Calculated properties

The (101) face of In1 S4 Sc8 [I4/m, tetragonal] (slab thickness = 6.9 Å) was studied in PBEsol, where its electron work function equals 3.15 eV. Within PBEsol, the (110) face of Au2 Gd1 In1 [Fm-3m, cubic] (slab thickness = 9.8 Å) is found to have an electron work function of 3.77 eV. Within HSE06, the (110) face of Cu1 La3 [P4/mmm, tetragonal] (slab thickness = 7.7 Å) is found to have an electron work function of 2.72 eV. Within PBEsol+D3(BJ), the (001) face of La2 Mg1 [Cmcm, orthorhombic] (slab thickness = 11.4 Å) (remark: doubtful: the cells may differ in a second way, such as a distortion that only some of them made, so their differences needn't come from the stated change) is found to have an electron work function of 3.19 eV. The (101) surface of Mg2Sc2Ir4B [I4/mmm] (9.4 Å film) was studied in GAM, where its electron work function equals 3.89 eV. Within LDA, a (110)-cut slab of Ba2 Zn1 (~12 Å thick, outermost Ba replaced by Hf) is found to have an electron work function of 3.84 eV. The (010) face of Ag2 In1 [Pnma, orthorhombic] (slab thickness = 4.2 Å) was studied in PBEsol, where its electron work function equals 4.13 eV. Within PBEsol, Br substituting for Cl in a sheet of Y2GeCl2 (1 in 14) is found to have an electron work function of 4.22 eV.